DFT results

| formula | symmetry | case | lab value | theory | remark | result |
|---|---|---|---|---|---|---|
| gas-phase dissociative electron attachment e⁻ + InMe(NHMe) → InMe + NHMe⁻ | - | - | - | B2GP-PLYP-D3(BJ)//ωB97X-D3(BJ) | not checked against measurements | thermochemical threshold at 0 K 0.94 eV |
| PtSi | Pnma | (101) surface, outer planes as cut: Si/Si/Pt/Pt at depths of 0.0/0.7/0.8/0.9 Å, axes: 5.7 × 3.6 × 6.0 Å | PtSi (Pnma): work function 4.97 eV | r2SCAN+rVV10//rev-vdW-DF2 | not checked against measurements | electron work function 5.16 eV |
| the gas-phase dissociation Ru(EtCp)(CO) → Ru(CO) + EtCp | - | - | - | r2SCAN-D4//ωB97X-D3(BJ) | not checked against measurements | BDE at 0 K 3.51 eV |
| rutile TiO2/SnO2 (101) superlattice | - | P21/c symmetry, alternating blocks of 2 and 1 cation planes, mechanically free | - | HSE06 on r2SCAN+rVV10 geometries | not checked against measurements; the rutile cell can't hold a distortion that may lower it | theoretical band gap 3.85 eV |
| amorphous phase of In-Ga-Zn-O with 4:2:3 cation stoichiometry | - | In atom (with a share of the trapped electrons; neighbours O at 2.11, 2.15, 2.27 and 2.45 Å; nearest metal Ga at 2.71 Å; 1.77 Å from the defect) at an O vacancy holding one H (charge -1; as H on metal; the missing O was bonded to 1 In, 1 Ga and 1 Zn; nearest metals Ga at 1.4 Å, In at 1.8 Å, Zn at 2.2 Å, In at 3.2 Å and Zn at 3.3 Å) | - | r2SCAN | a learned potential made the glass; it may ionize in a larger cell; metals trap two of the electrons, and in HSE06 such forms are almost never as stable as charge +1 | s-electron gain inside the atomic sphere vs. the same atom with no defect 0.15 |
| a-InZnO (In:Zn = 2:1) | - | In atom (bonded to 6 O; 3.88 Å from the defect) at an O vacancy holding two H (charge +2; as one H on metal and a hydroxyl; the missing O was bonded to 2 In and 2 Zn; nearest metals In at 2.0 Å, Zn at 2.1 Å, In at 2.7 Å, Zn at 3.3 Å and Zn at 3.4 Å) | - | r2SCAN | not checked against measurements; a learned potential made the glass; without the cell's charged background, about 0.2 eV higher per unit of positive charge; with the core hole its sign may differ | In 1s BE shift (initial state only) vs. mean In BE of the defect-free film 0.17 eV; In 1s binding energy shift without final-state effects, relative to the same atom in the absence of the defect 0.07 eV |
| Mg/Zr co-doped rocksalt AlN with 16.7% Mg and 16.7% Zr on the cation sites | - | stress-free, Al32Mg8Zr8N48 SQS supercell, one configuration | - | r2SCAN+rVV10 | not checked against measurements | a lattice parameter 4.208 Å |
| interstitial H in amorphous InGaZnO4 of low density (4.75 g/cm³) | - | mean over O sites bonded to 1 In + 1 Ga + 1 Zn | - | r2SCAN | a learned potential made the glass; not checked against measurements | energy relative to the average O site, charge +1 -0.03 eV |
| NiSi | Pnma | 0.2 at.% excess Ni | - | r2SCAN + transition-state theory with r2SCAN vibrations | this method missed its lab check on diffusion in compounds; a lower path may exist | diffusion activation energy Q of Si in the c direction at 300 °C (net atomic transport, not tracer) 2.05 eV; base-10 logarithm of the net-transport diffusion coefficient of silicon along [001], as distinct from its tracer value, in cm²/s at 100 °C -29.9; base-10 logarithm of the net-transport diffusion coefficient of silicon along [001], as distinct from its tracer value, in cm²/s at 300 °C -20.2; base-10 logarithm of the net-transport diffusion coefficient of silicon along [001], as distinct from its tracer value, in cm²/s at 400 °C -17.5; D_0,c(Si), net-transport diffusivity, not tracer 0.006 cm²/s; activation volume for net-transport (non-tracer) diffusion of Si along the c axis 1.02 atomic volumes |
| third intermediate in the aqueous cleavage of the Si-N bond of SiF3-NHSiH3 (a cluster model of silicon nitride) by water | - | 3 further explicit waters, in pure water, associative path; at this point: adduct | - | ωB97M-V/SMD//B3LYP-D4 | - | Wiberg bond index (WBI) for the Si-N bond to the departing group 0.43; charge of the central Si in Knizia's intrinsic atomic orbital scheme 2.01 e; IAO partial charge of the leaving nitrogen atom -0.94 e; bond order (Wiberg) of the new Si–O linkage 0.75 |
| Ta(NMe2)5 adsorbed on Si(100)-(2×1), with one F on each dimer atom | - | coverage 0.85 per nm², intact | - | r2SCAN+rVV10 | at best metastable, as a reacted form is lower in r2SCAN+rVV10 | length of the shortest adsorbate-to-surface Ta-F bond 2.26 Å; length of the shortest adsorbate-to-surface N-Si bond 1.88 Å; maximum adsorption-induced Ta–N bond length change 0.353 Å; maximum adsorption-induced C–N bond length change 0.045 Å; maximum adsorption-induced C–H bond length change -0.016 Å |
| (Zn, Si) co-doped layered hexagonal GaN with 4.17% Zn and 4.17% Si on the cation sites, layers held flat | - | stress-free, Ga44Zn2Si2N48 SQS supercell, one configuration | - | LDA | not checked against measurements | ΔE relative to wurtzite 478.7 meV per formula unit |
| β-Si3N4(0001) with 6.0 NH2 and 6.0 NH per nm² | - | reaction N-H* + N-Hf(NH2)3* → (N)2Hf(NH2)2* + NH3 (condensation; following N-H* + HfCl4 → N-HfCl3* + HCl and then N-HfCl3* + NH3 → N-HfCl2(NH2)* + HCl and then N-HfCl2(NH2)* + NH3 → N-HfCl(NH2)2* + HCl and then N-HfCl(NH2)2* + NH3 → N-Hf(NH2)3* + HCl; the grafted Hf is bonded to one N and two NH2 of the surface), 1.50 nm² cell | - | r2SCAN+rVV10 | - | q_Bader of the reacting H atom at the TS 0.50 e; q_Bader of the reacting Hf atom at the TS 2.58 e |
| the reaction SiClN(C(CH3)(NCH(CH3)2))(CH(CH3)2)* → SiN(C(CH3)(NCH(CH3)2))(CH(CH3)2)* + Cl* on Ni-terminated δ-Ni2Si(100) (axes b < a < c) | - | - | - | RPBE//rev-vdW-DF2 | not checked against measurements; the surface itself rearranges | reaction energy with each species adsorbed separately -0.54 eV |
| amorphous phase of In-Ga-Zn-O with 1:1:2 cation stoichiometry | - | O atom (bonded to 1 In, 1 Ga and 1 Zn; 2.97 Å from the defect) at an O vacancy holding one H (charge +1; as H on metal; the missing O was bonded to 1 In, 1 Ga and 2 Zn; nearest metals Zn at 2.0 Å, Zn at 2.0 Å, In at 2.2 Å, Ga at 2.5 Å and Zn at 3.4 Å) | - | r2SCAN | such values missed their lab check; a learned potential made the glass | ¹⁷O quadrupole coupling constant (C_Q) 5.88 MHz; quadrupolar asymmetry parameter η_Q 0.49 |
| gas-phase reaction Mo(iPrCp)2H2 + NH3 → Mo(iPrCp)H2(NH2) + iPrCpH | - | - | - | PBE0-D3(BJ) | not checked against measurements; the saddle lies below the separated products; the functionals disagree widely; the barrier from the reactants' complex may be much higher | one-step enthalpic barrier at 298 K, measured from the isolated reactants 188.3 kJ mol⁻¹; entropy of activation at 298 K and 1 bar (elementary step, from separated reactants) -161 J/(mol K) |
| fluorinated β-Ga2O3(010), with 2.9 terminal F and 8.7 bridging F per nm² | - | etch step HBr(g) → Br (on 1 Ga) + H (on 1 O) (HBr splitting its H-Br bond, starting over Ga and O), 1.37 nm² cell | - | r2SCAN+rVV10 | the surface is metastable, as it has a lower form; charges from the smooth valence density | q_Bader(reacting O) at the TS -1.25 e; q_Bader(reacting Ga) at the TS 1.99 e; q_Bader(reacting Br) at the TS -0.29 e; q_Bader(reacting H) at the TS 0.35 e |
| bare Ir(111) | - | surface Ir atom (bonded to 9 Ir, and to Ru of the adsorbate; level with the adsorbate-free surface's top heavy atom; one of 2 alike) beside reacted RuCp2 (split into C10H8Ru (on Ir) and 2 × H (on Ir)), coverage 0.98 per nm² | - | r2SCAN ΔSCF on r2SCAN+rVV10 geometries | its lab check passed, but had no case like this; other products may be lower | binding energy of the Ir 4f7/2 photoemission line (zero at the Fermi level, calibrated using one measured line) 60.34 eV; binding energy offset of the iridium 4f7/2 photoemission peak from the substrate's own peak -0.47 eV; initial-state component of the Ir 4f7/2 binding energy shift with respect to the substrate line -0.47 eV; Ir 4f7/2 core-level shift from the substrate line (final-state part only) 0.00 eV |
| the aqueous cleavage of the Si-O bond of Si(OH)2-O in the ring Si(OH)2O(Si(OH)2O)2 (a cluster model of strained SiO2) by water | - | 3 further explicit waters, in pure water, associative path | - | ωB97M-V/SMD//B3LYP-D4 | this method missed its lab check | in vacuo electronic energy contribution to the free energy of activation at 25 °C 73.0 kJ mol⁻¹; implicit-solvent correction to the activation free energy at 25 °C 16.4 kJ mol⁻¹; ZPE contribution to ΔG‡ at 25 °C -6.9 kJ mol⁻¹; thermal enthalpy component of the free energy barrier at 25 °C -3.9 kJ mol⁻¹; −TΔS contribution to ΔG‡ at 25 °C 7.7 kJ mol⁻¹ |
| Bi3Sr2 | Pnna | r2SCAN-relaxed structure, c < b < a | - | r2SCAN | without dispersion, so weakly bound layers or chains may lie too far apart | Sharvin conductance per unit area through the (001) plane 0.225 ×10¹⁵ S/m²; Sharvin conductance per unit area through the (100) plane 0.0748 ×10¹⁵ S/m²; Sharvin conductance per unit area through the (010) plane 0.235 ×10¹⁵ S/m²; Sharvin conductance per unit area through the (110) plane 0.217 ×10¹⁵ S/m²; Sharvin conductance per unit area through the (101) plane 0.209 ×10¹⁵ S/m²; Sharvin conductance per unit area through the (011) plane 0.196 ×10¹⁵ S/m² |
| the gas-phase dissociative ionization e⁻ + SeMe(SiH3) → Se(SiH3)⁺ + CH3 + 2 e⁻ | - | - | - | ωB97M-V//ωB97X-D3(BJ) | not checked against measurements | thermochemical threshold at 0 K 11.70 eV |
| (CH3)3CNH2 adsorbed on Si-terminated Mo5Si3(110) | - | - | - | detailed balance with unit sticking on optB88-vdW//rev-vdW-DF2 | the same calculation in rev-vdW-DF2 missed its lab check on binding energies | desorption rate constant at 200 °C, log10(k/s⁻¹) 6.5; desorption rate constant at 300 °C, log10(k/s⁻¹) 8.3; desorption rate constant at 400 °C, log10(k/s⁻¹) 9.6 |
| In-doped wurtzite AlN with In on 50% of cation sites | - | stress-free, single Al24In24N48 special quasirandom structure, collective polarization reversal through the hexagonal-BN-like intermediate | - | r2SCAN | the same calculation in r2SCAN+rVV10 missed its lab check; real films switch at far lower fields | homogeneous-switching coercive field from the path's steepest slope, forward 34.7 MV/cm; intrinsic coercive field from max. dE/dP along the path, backward switching 34.9 MV/cm |
| bond-breaking step NH3* → NH2* + H* on carbon-precovered molybdenum (321), 9.0 C nm⁻² | - | 1.11 nm² of surface per periodic cell | - | RPBE//rev-vdW-DF2 | the surface itself rearranges; the layer rearranges into a higher form than its reference, and a lower one may exist; the search may have missed a lower arrangement of the layer; may include a further rebuilding of the surface | activation barrier for the back reaction starting from separately adsorbed products 1.52 eV |